Computed values

At the PET-OMAD-S (machine-learned potential) level, Al₅TaTiW (space group P4/mmm) shows an incompressibility of 131 GPa.